Relaxed structures from a DFT study of interstitial Na in ScAl7N8 (Cm)

They can include metastable forms and reference structures, such as a clean host or a free molecule. Learned potentials proposed many of the starting structures, and made any amorphous part.

A periodic cell (Al28N32NaSc4, charge -1), relaxed in r2SCAN with forces of up to 0.18 eV/Å left:
65
Lattice="-5.0116 6.3218 5.4805 5.0116 6.3218 -5.4805 -5.0257 6.3218 -5.484" pbc="T T T"
Al 0.081 11.001 -8.131
N -0.622 9.434 -7.4
Al -2.525 15.757 -7.378
Al -2.5 9.495 -7.337
Al -2.464 12.631 -7.335
N -0.559 12.607 -7.297
N -3.099 9.625 -5.576
N 2.122 9.423 -5.496
N -2.949 12.64 -5.5
N -2.984 15.748 -5.492
Sc -0.045 9.31 -5.445
Al -4.906 15.75 -5.443
Al -0.807 6.626 -5.289
Al 1.967 7.67 -4.725
N -5.637 10.957 -4.557
Al -2.438 11.06 -4.578
Al -2.465 14.169 -4.55
N -5.01 8.028 -4.475
N -0.558 11.108 -4.524
N -5.584 14.29 -4.501
Al -2.99 8.034 -4.439
N -5.375 17.196 -4.418
N -1.155 8.102 -4.236
Al 0.049 4.771 -2.79
N 1.972 4.755 -2.781
N 1.895 7.854 -2.769
Al -5.063 11.02 -2.832
Al 0.074 11.025 -2.782
N -3.051 4.709 -2.673
Al -4.998 7.9 -2.656
Al -0.069 7.895 -2.747
N -3.071 11.059 -2.73
Al -4.984 14.18 -2.706
N -3.044 14.196 -2.734
N -3.155 7.905 -2.478
N -0.41 12.641 -2.055
N -0.513 3.151 -1.895
N -0.614 6.299 -1.944
N -5.662 9.489 -1.93
Al -7.551 12.612 -1.911
N -5.661 12.603 -1.899
Al -2.25 12.658 -1.944
Al -2.419 3.129 -1.821
Al -2.499 6.307 -1.801
Al -2.414 9.466 -1.793
N -0.499 9.502 -1.76
Na -4.06 11.56 -0.632
Al 0.03 3.194 -0.051
Al -4.972 6.27 0.021
N -3.028 6.292 0.045
Sc 0.013 6.303 -0.015
Sc -5.112 9.439 0.034
N -2.964 9.529 0.045
N -2.25 12.538 -0.048
N -7.863 12.639 -0.024
Sc -0.097 12.632 -0.001
Al -2.476 4.663 0.908
Al -2.444 7.911 0.926
N -5.603 7.761 0.967
Al -7.574 11.031 0.962
Al -2.201 10.979 1.006
N -5.681 11.186 0.972
N -3.065 4.684 2.71
Al -4.913 7.906 2.693
N -3.046 7.917 2.718

A periodic cell (Al28N32NaSc4, charge -1, atomic moments summing to 0.9 μB), relaxed in r2SCAN:
65
Lattice="-5.0116 6.3218 5.4805 5.0116 6.3218 -5.4805 -5.0257 6.3218 -5.484" pbc="T T T"
Al 0.07 10.983 -8.109
N -0.63 9.432 -7.363
Al -2.508 15.773 -7.35
Al -2.506 9.476 -7.301
Al -2.433 12.604 -7.297
N -0.534 12.596 -7.286
N 2.238 9.463 -5.533
N -3.176 9.554 -5.519
N -2.965 12.614 -5.487
Al 0.039 12.573 -5.46
N -3.001 15.745 -5.478
Al -0.927 6.542 -5.393
Sc 0.081 9.294 -5.37
Al -4.933 15.743 -5.437
Al 2.583 7.871 -4.568
N -5.619 11.001 -4.558
Al -2.468 11.042 -4.563
N -5.434 8.03 -4.467
Al -2.872 8.015 -4.456
N -0.601 11.099 -4.549
Al -2.478 14.149 -4.548
N -5.59 14.289 -4.472
N -5.393 17.198 -4.409
N -1.074 7.967 -4.314
Al 0.045 4.798 -2.802
Al 0.06 7.972 -2.843
Al 0.076 10.94 -2.825
Al -5.065 11.04 -2.833
N -3.057 4.72 -2.685
N 1.97 4.742 -2.75
N 2.034 7.835 -2.708
Al -5.052 7.907 -2.659
N -3.09 11.068 -2.71
Al -4.995 14.193 -2.673
N -3.051 14.197 -2.734
N -3.198 7.927 -2.583
N -0.415 12.597 -2.063
N -0.592 6.354 -1.992
Al -2.404 3.14 -1.857
N -0.505 3.159 -1.926
N -5.641 9.519 -1.907
Al -7.602 12.614 -1.948
N -5.697 12.601 -1.876
Al -2.262 12.66 -1.929
Al -2.483 6.338 -1.85
Al -2.433 9.466 -1.793
N -0.536 9.479 -1.736
Na -4.073 11.553 -0.621
Sc 0.001 6.338 -0.052
Al -0.051 3.195 -0.048
N -3.017 6.322 0.014
N -2.981 9.533 0.045
N -7.935 12.64 -0.036
N -2.315 12.564 -0.024
Sc -0.124 12.603 -0.016
Sc -5.119 9.419 0.057
Al -2.458 4.703 0.896
Al -2.445 7.927 0.93
N -5.704 11.186 0.949
N -5.617 7.738 0.967
Al -7.605 11.015 0.97
Al -2.223 10.991 1.026
N -3.049 4.689 2.701
Al -4.932 7.887 2.691
N -3.064 7.917 2.716

A periodic cell (Al56N64NaSc8, charge -1), relaxed in r2SCAN:
129
Lattice="-10.0372 -6.3218 -0.0035 10.0372 -6.3218 0.0035 0.0141 -6.3218 10.9645" pbc="T T T"
N -2.985 -9.482 0.006
Al 0.01 -9.48 0.028
N 1.967 -9.477 0.017
Sc 4.998 -9.474 0.012
N -8.007 -6.313 0.001
Al -4.988 -6.318 0.04
N -3.044 -6.326 0.02
Sc -0.023 -6.322 0.004
N 6.978 -6.324 0.016
Sc 10 -6.323 0.004
Al 0.022 -3.163 0.03
N 1.98 -3.164 0.023
Sc 4.977 -3.169 0.039
Al 5.035 -6.308 0.069
Al 2.534 -11.075 0.945
Al -7.503 -7.871 0.932
Al 7.531 -7.917 0.942
N -5.628 -7.771 0.948
Al -2.496 -4.728 0.94
Al -2.491 -11.045 0.952
N -0.602 -10.972 0.967
N -0.608 -7.99 0.978
Al -2.49 -7.931 0.964
Al 2.542 -7.888 0.951
N 4.422 -7.815 0.988
N -5.616 -4.828 0.985
Al 2.563 -4.772 0.954
N 4.437 -4.847 1.036
N -0.623 -4.645 0.972
N -0.634 -1.682 0.965
N -3.07 -11.072 2.748
Al 0.027 -11.043 2.727
N 1.933 -11.047 2.745
Al 0.025 -7.925 2.734
N 1.92 -7.914 2.743
Al 9.986 -7.892 2.726
N -8.215 -7.845 2.698
Al -5.035 -7.843 2.698
N 1.847 -4.77 2.716
Al -0.035 -4.747 2.73
N -3.12 -7.911 2.779
Al 5.022 -7.886 2.763
N 6.944 -7.89 2.759
N -3.096 -4.759 2.755
Al -5.012 -4.746 2.754
Al -4.999 -11.033 2.912
N -5.835 -9.358 3.346
Al -7.65 -9.454 3.463
N -0.587 -9.485 3.48
N 4.341 -6.368 3.532
N -5.664 -6.303 3.541
N -0.639 -3.16 3.542
Al 2.491 -12.636 3.621
Al 7.503 -9.482 3.649
Al 2.493 -6.33 3.634
Al -2.453 -12.628 3.655
N -0.541 -12.632 3.656
Al -2.497 -9.511 3.707
Al 2.543 -9.477 3.666
N 4.473 -9.488 3.66
Al -2.469 -6.34 3.658
N -0.561 -6.332 3.657
Al -5.698 -9.721 5.202
Sc -4.974 -12.443 5.449
N -7.857 -9.533 5.412
N -2.875 -12.663 5.489
Al 0.071 -12.688 5.487
N 2.002 -12.673 5.476
Sc -0.129 -9.47 5.478
N 2.042 -9.484 5.481
Al 5.015 -9.459 5.513
N 6.985 -9.487 5.494
Sc -5.027 -6.381 5.477
N -2.935 -6.319 5.491
Al 0.052 -6.294 5.489
N 1.952 -6.328 5.476
Sc 0.052 -3.174 5.456
N -2.376 -9.467 5.58
Al -2.467 -14.232 6.418
Al 2.537 -14.232 6.428
Al -2.254 -11.166 6.41
Al 7.56 -11.059 6.421
Al 2.531 -11.045 6.411
N -5.649 -8.063 6.445
N 4.445 -7.951 6.45
Al 2.561 -7.918 6.406
Al -2.275 -7.805 6.435
N -0.559 -14.178 6.458
N -0.413 -11.243 6.502
Al -7.595 -11.146 6.507
N 4.434 -10.997 6.455
N -0.439 -7.716 6.519
N -0.58 -4.804 6.465
N -5.803 -11.045 6.688
Na -4.071 -9.544 6.871
N -3.078 -14.24 8.235
Al 0.017 -14.215 8.23
N 1.932 -14.218 8.239
N -3.09 -11.069 8.221
N 6.957 -11.052 8.238
Al 5.044 -11.035 8.217
N -3.104 -7.922 8.212
Al 5.04 -7.929 8.207
Al 4.968 -14.177 8.264
Al -5.077 -11.15 8.347
N -8.183 -11.088 8.302
Al 0.089 -11.096 8.253
N 1.978 -11.08 8.257
Al 10.005 -11.081 8.26
Al 0.085 -7.872 8.257
N 1.976 -7.893 8.259
N -0.623 -12.65 9.033
N -5.644 -9.477 9.039
N 4.415 -9.489 9.04
N -0.659 -6.335 9.039
Al 2.493 -15.814 9.132
Al -2.509 -12.654 9.125
Al 7.5 -12.654 9.131
Al -2.419 -9.49 9.149
N -0.507 -9.488 9.138
Al 2.539 -9.486 9.133
Al -2.466 -15.801 9.152
N -0.551 -15.795 9.152
Al -7.473 -12.658 9.163
N -5.561 -12.702 9.207
Al 2.574 -12.641 9.152
N 4.484 -12.617 9.166
N 2.064 -12.649 10.962
N -2.961 -9.488 10.953

A periodic cell (Al56N64NaSc8, charge -1), relaxed in r2SCAN with forces of up to 0.10 eV/Å left:
129
Lattice="-10.0372 -6.3218 -0.0035 10.0372 -6.3218 0.0035 0.0141 -6.3218 10.9645" pbc="T T T"
N -2.964 -9.489 0.015
Al 0.05 -9.495 0.031
N 1.993 -9.486 0.015
Al -4.993 -6.314 0.031
N -3.037 -6.312 0.03
Sc -0.016 -6.31 0.023
N 2.056 -6.324 0.012
Al 5.045 -6.325 0.036
N 7.002 -6.326 0.04
Sc 10.03 -6.325 0.016
Al 0.026 -3.158 0.044
N 1.969 -3.157 0.027
Sc 5.009 -3.158 0.001
Al 2.543 -11.08 0.944
Al -2.449 -11.045 0.948
N -0.614 -8.021 0.925
Al -7.496 -7.884 0.944
Al -2.488 -7.92 0.931
Al 2.557 -7.894 0.941
Al 2.552 -4.749 0.941
N -0.566 -10.97 1.008
Al 7.588 -7.92 0.953
N -5.615 -7.8 0.986
N 4.438 -7.826 0.979
N -5.617 -4.834 0.988
N 4.438 -4.827 0.974
Al -2.449 -4.715 0.959
N -0.567 -4.633 1.024
N -0.571 -1.671 1.004
Al -0.042 -7.937 2.636
Al -4.914 -11.051 2.712
Al -5.01 -7.89 2.741
N -3.117 -7.907 2.741
Al 5.107 -7.903 2.722
Al -5.013 -4.747 2.743
N -3.12 -4.734 2.746
N -3.023 -11.057 2.753
Al 0.027 -11.054 2.774
N 1.938 -11.053 2.763
Al -10.011 -7.936 2.774
N -8.093 -7.916 2.755
N 1.927 -7.892 2.752
N 6.995 -7.91 2.75
Al 0.057 -4.766 2.842
N 1.986 -4.733 2.753
N 4.572 -6.309 3.44
N -0.65 -6.391 3.521
N -5.512 -9.485 3.648
Al -2.5 -9.47 3.645
N -0.595 -9.464 3.578
N -5.643 -6.32 3.552
Al -2.492 -6.322 3.572
Al 2.734 -6.279 3.563
N -0.623 -3.169 3.576
Al -2.461 -12.652 3.68
N -0.526 -12.646 3.675
Al 2.502 -12.648 3.654
Al -7.431 -9.482 3.658
Al 2.568 -9.488 3.656
N 4.469 -9.471 3.659
Al 7.543 -9.489 3.66
Na 0.945 -7.484 4.792
N 2.69 -6.451 5.433
N -2.976 -12.658 5.486
Al 0.018 -12.693 5.526
N 1.979 -12.635 5.503
Al -4.992 -9.48 5.516
N -2.999 -9.469 5.505
N 2.026 -9.464 5.505
Al 5.044 -9.485 5.496
N -7.863 -9.447 5.47
N 6.924 -9.446 5.466
Sc -4.963 -6.313 5.468
Sc 4.883 -6.336 5.495
N -2.842 -6.249 5.486
Sc 0.089 -3.301 5.503
Sc -0.119 -9.542 5.572
Al -0.588 -5.934 5.64
Al -7.533 -11.134 6.325
Al -2.46 -14.217 6.419
Al 2.578 -14.228 6.426
Al -2.518 -11.118 6.439
Al 2.54 -11.055 6.424
N -0.572 -14.17 6.469
N -0.618 -11.214 6.505
N 4.434 -10.994 6.475
N -5.554 -10.926 6.498
N -5.554 -7.954 6.467
Al 2.743 -7.97 6.508
Al -2.486 -7.884 6.456
N -0.613 -7.724 6.458
Al 7.335 -10.925 6.552
N 4.574 -8.085 6.561
N -0.95 -4.536 6.773
Al 0.022 -14.222 8.224
N 1.941 -14.217 8.234
N -8.11 -11.087 8.213
Al 0.033 -11.093 8.248
N 1.944 -11.079 8.245
Al -4.976 -11.038 8.23
Al -4.996 -7.918 8.242
N 1.949 -7.88 8.239
Al 0.043 -7.839 8.211
Al 0.014 -17.368 8.288
Al -4.928 -14.259 8.283
N -3.033 -14.247 8.274
N -3.066 -11.049 8.266
Al 4.954 -11.05 8.283
N -3.088 -7.907 8.257
N 6.817 -11.043 8.36
N -5.645 -9.48 9.034
Al 2.51 -15.819 9.101
Al -7.446 -12.632 9.126
Al -2.486 -12.643 9.14
N -0.604 -12.645 9.053
Al 7.51 -12.629 9.146
Al -2.42 -9.478 9.141
N -0.5 -9.465 9.132
Al 2.482 -9.472 9.143
N 4.35 -9.472 9.061
N -0.637 -6.314 9.054
Al -2.415 -15.816 9.163
N -0.502 -15.788 9.211
Al 2.557 -12.665 9.151
N 4.46 -12.666 9.167
N -5.524 -12.642 9.152
N -7.961 -12.643 10.954
Sc -5.002 -9.494 10.954
N -2.925 -9.481 10.962

A periodic cell (Al56N64NaSc8, charge +1), relaxed in r2SCAN:
129
Lattice="-10.0372 -6.3218 -0.0035 10.0372 -6.3218 0.0035 0.0141 -6.3218 10.9645" pbc="T T T"
N -2.976 -9.483 0.004
Al 0.015 -9.483 0.034
N 1.978 -9.483 0.022
Sc 4.986 -9.483 0.012
N -7.999 -6.319 0.008
N -3.056 -6.328 0.019
Sc -0.037 -6.32 0.002
N 2.038 -6.324 0.011
N 6.98 -6.316 0.022
Sc 10.001 -6.324 0.006
Al 0.012 -3.161 0.03
N 1.969 -3.161 0.021
Sc 4.994 -3.161 0.007
Al -4.998 -6.338 0.058
Al 5.039 -6.306 0.061
Al -7.505 -7.879 0.93
Al 7.538 -7.917 0.946
Al 2.532 -4.765 0.934
Al -2.499 -4.727 0.943
Al 2.542 -11.079 0.951
Al -2.48 -11.042 0.953
N -0.599 -10.975 0.98
N -0.599 -7.991 0.98
Al -2.48 -7.923 0.953
Al 2.542 -7.886 0.951
N -5.624 -7.816 1.006
N 4.426 -7.803 0.997
N -5.611 -4.84 0.993
N 4.413 -4.828 1.009
N -0.62 -4.644 0.979
N -0.62 -1.678 0.979
Al 0.048 -11.05 2.729
N -8.152 -7.888 2.725
Al 0.048 -7.916 2.729
Al 10.019 -7.905 2.735
N 1.886 -4.757 2.729
Al -0.019 -4.739 2.731
Al -4.996 -11.078 2.757
N -3.094 -11.06 2.77
N 1.948 -11.059 2.752
Al -4.996 -7.888 2.757
N -3.094 -7.905 2.77
N 1.948 -7.907 2.752
Al 5.033 -7.885 2.763
N 6.945 -7.886 2.762
Al -5.004 -4.759 2.76
N -3.092 -4.758 2.758
Al -7.58 -9.483 3.49
N -0.559 -9.483 3.479
Al 2.505 -12.64 3.636
N -5.66 -9.483 3.603
Al -2.439 -9.483 3.647
Al 7.511 -9.483 3.646
N -5.649 -6.332 3.567
Al 2.504 -6.327 3.636
N 4.388 -6.312 3.571
N -0.628 -3.161 3.551
Al -2.449 -12.636 3.651
N -0.536 -12.637 3.655
Al 2.547 -9.483 3.668
N 4.477 -9.483 3.667
Al -2.449 -6.329 3.651
N -0.536 -6.329 3.655
Al -5.929 -9.483 5.426
N -2.926 -12.658 5.483
Al 0.051 -12.665 5.487
Sc -5.007 -12.622 5.494
N 1.974 -12.634 5.481
Sc -9.997 -9.483 5.46
N -7.855 -9.483 5.457
N -2.516 -9.483 5.513
Sc -0.128 -9.483 5.473
N 2.018 -9.483 5.479
Al 5.03 -9.483 5.509
N 6.996 -9.483 5.499
Sc -5.007 -6.345 5.494
N -2.927 -6.309 5.483
Al 0.05 -6.301 5.487
N 1.974 -6.332 5.481
Al -2.46 -14.23 6.423
Al -2.297 -11.158 6.409
Al 7.577 -11.058 6.427
Al 2.519 -11.029 6.419
Al 2.52 -7.937 6.419
Al -2.297 -7.809 6.409
N -0.558 -14.16 6.463
Al 2.456 -14.128 6.496
Al -7.582 -11.159 6.492
N -0.461 -11.225 6.502
N -5.704 -10.982 6.512
N 4.422 -10.985 6.463
N -5.704 -7.984 6.512
N 4.422 -7.981 6.463
N -0.462 -7.741 6.502
N -0.558 -4.806 6.463
Na -4.081 -9.484 6.931
N -3.083 -14.241 8.232
N -3.11 -11.061 8.21
Al 5.043 -11.026 8.223
N 6.954 -11.047 8.236
N -3.11 -7.906 8.21
Al 5.043 -7.94 8.223
Al -0.005 -14.205 8.251
N 1.906 -14.196 8.281
Al 4.965 -14.145 8.313
N -8.131 -11.091 8.277
Al -5.073 -11.143 8.31
Al 0.064 -11.09 8.255
N 1.956 -11.073 8.255
Al 10.032 -11.082 8.255
Al 0.063 -7.876 8.255
N 1.956 -7.892 8.255
N -0.646 -12.639 9.035
N -5.647 -9.483 9.01
N 4.395 -9.483 9.034
N -0.647 -6.326 9.035
Al -2.452 -15.805 9.149
Al 2.489 -15.805 9.14
Al -2.524 -12.648 9.126
Al 7.513 -12.641 9.129
N -0.523 -9.483 9.14
Al 2.517 -9.483 9.133
N -0.536 -15.804 9.153
Al -7.482 -12.67 9.17
N -5.569 -12.694 9.182
Al 2.555 -12.617 9.173
N 4.469 -12.593 9.186
Al -2.428 -9.483 9.157
N -2.972 -9.483 10.957

A periodic cell (Al28N32NaSc4, charge -1), relaxed in r2SCAN with forces of up to 0.22 eV/Å left:
65
Lattice="-5.0116 6.3218 5.4805 5.0116 6.3218 -5.4805 -5.0257 6.3218 -5.484" pbc="T T T"
Al 0.055 11.111 -8.308
N -0.419 9.491 -7.574
Al -2.265 9.47 -7.455
Al 2.477 9.507 -7.423
N -0.508 12.63 -7.265
Al -2.429 12.669 -7.328
Na -4.066 10.586 -6.167
N -2.27 9.629 -5.579
Sc -4.917 6.536 -5.49
N 2.144 9.434 -5.521
Sc -0.121 9.516 -5.519
N -2.976 12.613 -5.485
N -3.036 15.804 -5.489
Al -4.987 15.864 -5.492
Al -2.559 8.011 -4.682
Al -2.443 14.205 -4.584
N -5.578 17.369 -4.577
N -0.483 7.784 -4.503
Al 2.184 7.778 -4.475
N -5.676 10.914 -4.549
Al -2.222 11.158 -4.509
N -5.616 14.375 -4.546
N -0.367 11.258 -4.437
N -6.07 7.687 -4.258
Al -0.038 4.782 -2.868
N 1.952 4.75 -2.769
N -3.08 4.792 -2.807
Al -5.022 7.903 -2.769
N -3.082 7.938 -2.78
Al -4.966 11.019 -2.825
N -3.044 11.06 -2.793
Al -4.922 14.224 -2.824
N -3.055 14.207 -2.796
Al -0.039 7.9 -2.714
Al 0.081 11.128 -2.674
N 1.814 7.897 -2.61
N -0.661 3.228 -1.961
N -5.635 9.486 -1.981
Al -2.509 6.346 -1.909
N -0.632 6.302 -1.948
Al -7.527 9.48 -1.859
Al -2.447 9.503 -1.873
N -5.527 12.647 -1.95
Al -2.507 12.647 -1.853
Al -7.425 12.66 -1.891
N -0.624 12.684 -1.915
N -0.547 9.52 -1.844
N -7.83 12.646 -0.076
Al -5.077 12.631 -0.072
N -3.172 12.578 -0.075
Al -4.898 6.374 0.018
N -2.969 6.358 -0.031
Sc -0.101 6.364 0.017
Sc -5.002 9.486 -0.048
N -2.938 9.506 -0.046
Al -0.7 2.821 0.13
Al -2.538 4.74 0.929
Al -2.46 7.961 0.899
Al -7.479 11.089 0.873
N -5.619 11.146 0.892
Al -2.434 11.1 0.87
N -5.568 7.83 0.972
N -3.033 7.925 2.711
N -3.045 4.759 2.763
Al -4.976 7.95 2.784

A periodic cell (Al28N32NaSc4, charge +1), relaxed in HSE06:
65
Lattice="-5.0116 6.3218 5.4805 5.0116 6.3218 -5.4805 -5.0257 6.3218 -5.484" pbc="T T T"
Al 0.035 11.049 -8.262
N -0.514 9.472 -7.5
Al 2.417 9.472 -7.464
Al -2.415 9.472 -7.321
Al -2.45 12.589 -7.283
N -0.539 12.589 -7.28
N -2.925 6.337 -5.469
Sc -5.007 6.37 -5.465
Sc -0.124 9.472 -5.502
N 2.121 9.472 -5.513
Sc -5.007 12.574 -5.466
N -2.925 12.606 -5.469
Al -4.983 15.794 -5.457
N -3.029 15.794 -5.462
N -2.417 9.472 -5.449
Al -2.457 14.193 -4.564
Al -2.24 7.803 -4.541
Al 2.387 7.803 -4.478
N -5.741 7.977 -4.46
N -5.741 10.967 -4.46
Al -2.241 11.141 -4.541
N -5.588 14.274 -4.536
N -5.588 17.313 -4.535
N -0.38 7.743 -4.449
N -0.38 11.202 -4.449
Na -4.066 9.472 -4.12
N -3.091 4.766 -2.773
N -3.086 7.903 -2.772
N -3.086 11.04 -2.772
Al -4.977 14.217 -2.781
N -3.091 14.178 -2.773
Al 0.022 4.733 -2.729
N 1.945 4.717 -2.717
Al -5.074 7.827 -2.679
Al 0.066 7.857 -2.662
Al -5.074 11.117 -2.679
Al 0.066 11.087 -2.662
N 1.954 7.858 -2.649
N -0.65 3.15 -1.875
Al -2.5 6.324 -1.852
N -0.617 6.292 -1.903
N -5.611 9.472 -1.944
Al -2.5 12.62 -1.852
N -0.617 12.652 -1.903
Al -7.508 9.472 -1.822
Al -2.421 9.472 -1.817
N -0.516 9.472 -1.822
Al -7.462 12.677 -1.802
N -5.551 12.677 -1.799
Al -0.969 3.15 -0.053
Al -4.941 6.359 0.028
N -3.031 6.365 -0.006
Sc -4.997 9.472 0.002
N -2.936 9.472 -0.007
Al -4.941 12.585 0.028
N -3.032 12.579 -0.006
Al -2.442 7.925 0.942
Al -2.442 11.019 0.942
Al -7.469 11.072 0.917
Al -2.624 4.819 1.003
N -5.591 7.82 0.983
N -5.591 11.124 0.983
N -3.057 4.764 2.831
Al -4.99 7.889 2.751
N -3.067 7.905 2.763

A periodic cell (Al28N32NaSc4, net moment 1 μB), relaxed in HSE06:
65
Lattice="-5.0116 6.3218 5.4805 5.0116 6.3218 -5.4805 -5.0257 6.3218 -5.484" pbc="T T T"
Al 0.011 11.066 -8.278
N -0.519 9.476 -7.515
Al 2.381 9.491 -7.475
Al -2.43 9.466 -7.301
Al -2.454 12.592 -7.268
N -0.544 12.583 -7.241
N -2.885 6.331 -5.476
Sc -4.981 6.491 -5.483
N 2.138 9.448 -5.529
Sc -0.115 9.482 -5.509
Sc -5.011 12.551 -5.469
N -2.927 12.603 -5.454
Al -4.985 15.814 -5.453
N -2.342 9.489 -5.427
N -3.028 15.793 -5.449
Al -2.225 7.805 -4.551
N -5.581 14.271 -4.554
N -5.579 17.345 -4.557
Al 2.352 7.805 -4.454
N -5.717 10.918 -4.487
Al -2.224 11.143 -4.524
Al -2.447 14.191 -4.548
N -0.362 7.746 -4.449
N -0.364 11.199 -4.438
N -5.833 7.94 -4.342
Na -4.053 9.437 -4.149
N -3.125 4.79 -2.782
Al 0.007 4.756 -2.754
N -3.088 7.905 -2.771
N -3.093 11.032 -2.772
Al -4.987 14.218 -2.795
N -3.109 14.175 -2.773
N 1.94 4.721 -2.714
Al 0.051 7.866 -2.652
Al -5.075 11.097 -2.696
Al 0.074 11.091 -2.656
Al -5.09 7.823 -2.643
N 1.923 7.861 -2.612
N -0.746 3.21 -1.996
Al -2.509 6.323 -1.854
N -0.629 6.301 -1.907
N -5.609 9.475 -1.909
N -0.642 12.634 -1.915
Al -7.506 9.47 -1.806
Al -2.426 9.476 -1.816
N -0.523 9.479 -1.819
Al -2.51 12.618 -1.85
Al -7.457 12.675 -1.813
N -5.548 12.671 -1.825
Al -0.869 3.037 -0.131
N -3.014 6.348 -0.004
Sc -4.994 9.471 0.033
N -2.931 9.473 -0.004
Al -4.95 12.591 0.007
N -3.052 12.579 -0.01
Al -4.925 6.356 0.056
Al -2.434 7.919 0.936
Al -2.427 11.035 0.934
Al -7.472 11.077 0.92
Al -2.582 4.77 0.98
N -5.578 7.813 1.007
N -5.593 11.143 0.963
N -3.048 7.904 2.747
N -3.043 4.753 2.822
Al -4.985 7.91 2.818

A periodic cell (Al28N32NaSc4, net moment 1 μB), relaxed in HSE06 with forces of up to 0.17 eV/Å left:
65
Lattice="-5.0116 6.3218 5.4805 5.0116 6.3218 -5.4805 -5.0257 6.3218 -5.484" pbc="T T T"
Al 0.04 11.041 -8.237
N -0.567 9.47 -7.542
Al 2.434 9.473 -7.451
Al -2.437 9.471 -7.322
Al -2.459 12.594 -7.292
N -0.553 12.587 -7.276
N -2.929 6.335 -5.479
Sc -5.008 6.373 -5.456
N -2.487 9.473 -5.453
Sc -0.111 9.48 -5.546
N 2.201 9.469 -5.53
Sc -5.01 12.569 -5.458
N -2.932 12.61 -5.478
N -3.028 15.794 -5.466
Al 0.076 6.298 -5.445
Al -4.981 15.794 -5.445
Al -2.453 14.189 -4.57
Al -2.251 7.815 -4.549
Al 2.379 7.825 -4.509
Al -2.255 11.13 -4.547
N -5.578 14.271 -4.527
N -5.577 17.316 -4.524
N -0.416 7.725 -4.418
N -5.73 7.974 -4.446
N -5.731 10.968 -4.446
N -0.422 11.221 -4.413
Na -4.074 9.471 -4.061
N -3.081 4.762 -2.782
Al -4.974 14.223 -2.761
N -3.083 14.183 -2.779
Al 0.017 4.742 -2.741
N 1.931 4.725 -2.723
Al -5.079 7.818 -2.667
N -3.095 7.904 -2.748
Al 0.056 7.855 -2.667
N 1.949 7.867 -2.664
N -3.097 11.04 -2.746
Al -5.08 11.124 -2.667
Al 0.055 11.09 -2.664
N -0.629 3.149 -1.892
N -0.619 6.286 -1.893
N -5.616 9.471 -1.939
N -0.619 12.658 -1.891
Al -2.501 6.318 -1.848
Al -7.511 9.472 -1.828
Al -2.417 9.472 -1.804
N -0.514 9.472 -1.805
Al -2.5 12.626 -1.848
Al -7.47 12.671 -1.813
N -5.563 12.679 -1.796
Al -0.926 3.149 -0.058
Al -4.934 6.319 0.034
N -3.022 6.371 -0.003
Sc -4.987 9.471 0.001
N -2.925 9.473 0.007
N -3.024 12.574 -0.003
Al -2.432 7.92 0.949
Al -2.431 11.025 0.95
Al -7.463 11.076 0.91
Al -2.634 4.796 0.969
N -5.588 7.815 0.966
N -5.588 11.126 0.967
Al -4.995 7.879 2.738
N -3.063 4.755 2.815
N -3.081 7.895 2.756

A periodic cell (Al28N32NaSc4, charge -3), relaxed in HSE06:
65
Lattice="-5.0116 6.3218 5.4805 5.0116 6.3218 -5.4805 -5.0257 6.3218 -5.484" pbc="T T T"
Al 0.088 11.004 -8.136
Al -2.463 9.465 -7.357
N -0.599 9.457 -7.434
N -0.565 12.546 -7.256
Al -2.45 12.59 -7.263
N -3.104 9.593 -5.612
N 2.08 9.382 -5.525
Sc -0.097 9.227 -5.425
Sc -5.056 12.619 -5.409
N -2.977 12.608 -5.448
Al -4.892 15.803 -5.433
N -2.963 15.773 -5.448
Al -0.866 6.821 -5.002
N -5.651 10.83 -4.689
Al 1.926 7.713 -4.582
Al -2.412 11.013 -4.581
Al -2.447 14.162 -4.559
N -5.03 8.005 -4.461
N -0.544 11.099 -4.54
N -5.572 14.366 -4.542
Al -3.086 8.032 -4.386
N -5.404 17.26 -4.425
N -1.362 8.26 -3.923
Al -5.01 10.905 -2.987
N 1.974 4.747 -2.776
Al 0.059 4.798 -2.769
Al 0.033 7.96 -2.768
N -3.042 11.002 -2.759
Al 0.091 11.008 -2.799
N -3.033 14.183 -2.754
N -3.033 4.711 -2.677
Al -4.997 14.175 -2.709
N 2.087 7.845 -2.628
Al -5.107 7.868 -2.614
N -3.294 7.851 -2.369
N -5.64 12.496 -2.414
N -0.434 12.631 -2.069
N -0.519 3.123 -1.953
Al -2.268 12.635 -1.958
N -0.563 6.328 -1.894
Al -2.357 9.393 -1.878
N -5.637 9.521 -1.904
Al -7.409 12.611 -1.936
Al -2.432 3.105 -1.828
Al -2.471 6.311 -1.789
Al -7.502 9.464 -1.842
N -0.444 9.549 -1.716
Na -4.265 11.792 -0.751
Al 0.038 3.124 -0.137
N -2.338 12.587 -0.05
Al -4.93 6.248 0.02
Sc -5.048 9.48 0.035
N -2.951 9.544 0.016
N -7.875 12.64 -0.025
Sc -0.117 12.631 -0.026
N -2.981 6.268 0.069
Al -2.478 4.604 0.907
N -5.57 7.774 0.92
Al -2.416 7.931 0.914
Al -2.25 11.011 0.972
Al -7.542 11.051 0.967
N -5.667 11.226 0.989
N -3.057 4.674 2.719
Al -4.903 7.879 2.659
N -3.039 7.904 2.702
